Task: estimate the r²SCAN result for the (001) surface of Zn3Be2S5 (P21).
Answer: surface formation energy 0.52 J/m²

Task: estimate the the RPA on the rivals' mixture (on r²SCAN's orbitals) result for trigonal Ba2C6N (P-3m1).
Answer: energy above the mixture of competing phases (RPA) 35 meV atom⁻¹